Simulation summary

| Crystal | Symmetry | Case | Functional | Remark | Principal ⁶⁹Ga hyperfine value (smallest in size) [MHz] | Principal ⁶⁹Ga hyperfine value (middle in size) [MHz] | Principal ⁶⁹Ga hyperfine value (largest in size) [MHz] |
|---|---|---|---|---|---|---|---|
| wurtzite GaN | P63mc | Fe on Ga's site next to a vacancy of Ga, charge -2, spin 3, about C1 symmetry, nucleus: Ga with 4 N at 1.86 to 1.98 Å, 3.13 Å from the atom with the most spin, mean of 2 alike | hybrid DFT (HSE06) | the isotropic part lacks core polarization | 11.3 | 11.7 | 15.8 |
| monoclinic Ga2O3 | - | Mn_Ga, charge 0, spin 2, on the Ga site with 6 O at a mean 2.00 Å, about C1 symmetry, nucleus: Ga with 4 O at 1.83 to 1.87 Å, 3.31 Å from the atom with the most spin | hybrid DFT (HSE06) | the isotropic part lacks core polarization | 8.24 | 8.26 | 10.4 |